Calculated properties

Calculations on an unsupported (001) nanosheet comprising 2 cationic layers of orthorhombic Pca21-ZrO2 (c is the polar axis, F⁻ adsorption on the positive side and F-for-O substitution on the negative side, each at 1 per 27 Å², sides assigned from the as-cleaved polarization) with PBEsol on r2SCAN+rVV10 geometries (remark: not checked against measurements; the film left that phase as it relaxed, and what it became depends on the search; rough, as the bare film leaves this phase) yield a reaction energy ΔEr of the bare film with HF, releasing H2O, per pair of charges placed on the faces (negative if exothermic) of -1.776 eV.
Calculations on an unsupported (001) nanosheet comprising 6 cationic layers of orthorhombic Pca21-Hf0.5Zr0.5O2 (polar axis c, Hf and Zr in alternate planes, in-plane lattice relaxed, with areas as cut, with 1 × (OH⁻ added on the positive face and H⁺ added on the negative face) per 26 Å² cell) with HSE06 on r2SCAN+rVV10 geometries (remark: not checked against measurements; rough, as the bare film leaves this phase) yield a H2O uptake energy of the bare film, normalised to the number of charge pairs placed on its faces (negative if favourable) of 1.165 eV.
With r2SCAN+rVV10, we obtain for an unsupported (001) nanosheet comprising 6 cationic layers of orthorhombic Pca21-HfO2 (1 H2O added per 26 Å² cell on each of the two surfaces, polar c axis, (+) and (−) faces those of the as-cut slab) (remark: this method missed its lab check; the film left that phase as it relaxed, and what it became depends on the search; rough, as the bare film leaves this phase) a [E(slab + n H2O) − E(bare slab) − n E(H2O)]/n of -1.497 eV.